Calculations on Rh6PdPt5 (Immm) with r2SCAN yield a site-resolved magnetic moment (Pd) of 0.17 μB.